First-principles data

Calculations on Mn2TaSe6 (space group P-31m) with r2SCAN meta-GGA yield a volume of 23.1 A^3/atom.

With r2SCAN0, we obtain for Mg31TiO32 (space group Pm-3m) a theoretical electronic band gap of 3.48 eV.

With r2SCAN+rVV10, we obtain for the (110) surface of TiCoBi (space group F-43m) (no spin) a specific surface energy of 1.80 J m-2.

Calculations on Rb2SnP2 (space group No. 72) with the study of doping limits (r2SCAN, against HSE06's band edges) yield an EC − EF at the n-type doping limit of -0.04 eV and a p-type doping limit relative to the valence band maximum of 0.18 eV.

With r2SCAN meta-GGA, we obtain for CoGa2Al (space group No. 63) a formation energy from the elements of -0.18 eV per atom.

Calculations on ScRh3 (space group Pm-3m) with r2SCAN meta-GGA yield a mass per unit volume of 9.93 g/cc, a formation energy with respect to competing phases of -45 meV/atom, an atomisation energy per atom of 5.73 eV per atom and a D(EF) of 0.87 per eV per atom.

With r2SCAN meta-GGA, we obtain for Ba2Ta2O7 (space group No. 63) a volume of 14.8 A^3/atom.

Calculations on nickel phosphate (Ni3(PO4)2) (space group No. 64) with r2SCAN+U yield a mass per unit volume of 4.83 g/cc and a formation energy with respect to competing phases of 23 meV/atom.

Calculations on AlCr4Te8 (space group No. 216) with r2SCAN meta-GGA yield a formation energy from the elements of -0.45 eV per atom.

Calculations on Li on Mg's site in Mg2PN3 (space group Cmc21) with r2SCAN, against HSE06's band edges yield an acceptor ionisation energy (EA − EV) of 0.63 eV and a trap depth of the deepest defect level, relative to the nearest band edge of 0.63 eV.

Calculations on the (01-12) facet of SrMgO2 (space group No. 152) with r2SCAN meta-GGA yield a specific surface energy of 1.24 J m-2.

With RPA, on RPBE's structures, we obtain for the (10-10) facet of Mn5Si3-type Zr5Si3 an adsorption energy of CO in the random phase approximation of -2.34 eV.

Calculations on zircon-type ErAsO4 with r2SCAN meta-GGA yield a formation energy from the elements of -2.63 eV per atom.

With the study of a defect (r2SCAN, against HSE06's band edges), we obtain for a native O interstitial in barium orthotitanate (Ba2TiO4) (space group No. 14) a defect formation energy at mid-gap under the most favorable growth conditions of 0.75 eV and a ΔEf of the interstitial (EF at mid-gap, μ of the pure element) of -0.35 eV.

Calculations on Cu16MnMo7O32 (space group No. 1) with r2SCAN meta-GGA yield a net magnetization of 0.02 μ_B/atom.

With r2SCAN+rVV10, we obtain for Pb3Ti2O7 (space group I4/mmm) a volume of 13.2 A^3/atom.

With r2SCAN meta-GGA, we obtain for the (103) surface of LiPd2Ag3 (space group P4/mmm) an electron work function of 4.33 eV.

Calculations on Pb5HfTi4O15 (space group No. 8) with r2SCAN meta-GGA yield a volume of 13.2 A^3/atom.

Calculations on the (0001) surface of α-PtO2 (space group P-3m1) with r2SCAN+rVV10 yield a specific surface energy of 0.27 J m-2.

With r2SCAN+rVV10, we obtain for NaTe (space group Pbcn) a net magnetization of 0.00 μ_B/atom.

Calculations on Co3In7 (space group Im-3m) with r2SCAN meta-GGA yield a shear elastic modulus of 43 GPa and a Young's modulus E of 109 GPa.

Calculations on ZnMnO3 (space group R-3) with HSE06 hybrid DFT yield a volume of 9.8 A^3/atom.

Calculations on LiPt (space group No. 187) with r2SCAN meta-GGA yield a mass per unit volume of 12.34 g/cc, a formation energy with respect to competing phases of -72 meV/atom, an atomisation energy per atom of 4.27 eV per atom and a D(EF) of 0.28 per eV per atom.

Calculations on the Ni interstitial in Y2MoO6 (space group No. 15) with r2SCAN, against HSE06's band edges yield a donor ionization energy ΔED from the conduction band edge of 0.75 eV and a trap depth of the deepest defect level, relative to the nearest band edge of 1.01 eV.

Calculations on the (130) facet of Zr3SnN (space group No. 63) with r2SCAN meta-GGA yield a non-dissociative H2O adsorption energy with the r2SCAN functional of -0.95 eV.

With HSE06 hybrid DFT, we obtain for Ra2Sc2O5 (space group Pbam) a theoretical electronic band gap of 4.01 eV.

Calculations on the (10-2) facet of Cs3AcF6 (space group No. 14) with r2SCAN meta-GGA yield an ionization potential (IP) of 6.34 eV.

Calculations on the B interstitial in ordered NiGe0.25Si0.75 (space group No. 11) with r2SCAN meta-GGA yield a B–host binding energy for a single guest atom of -1.95 eV, a relaxation volume Ω_rel of an interstitial boron atom of 5.8 Å3 and a change in total magnetization of the cell upon insertion of one B atom of 0.00 Bohr magnetons.

With HSE06 hybrid DFT, we obtain for Mg2GeSiN4 (space group No. 31) a formation energy from the elements of -0.89 eV per atom.

With r2SCAN+U, we obtain for La15Cu16SnO48 (space group No. 1) a net magnetization of 0.01 μ_B/atom.

With r2SCAN+rVV10, we obtain for Tl2HfO3 (space group No. 11) a volume of 17.6 A^3/atom.

With r2SCAN+rVV10, we obtain for BiGe2Te4 (space group C2/m) a mass per unit volume of 6.62 g/cc, a formation energy with respect to competing phases of 112 meV/atom, an atomisation energy per atom of 3.00 eV per atom and a D(EF) of 0.36 per eV per atom.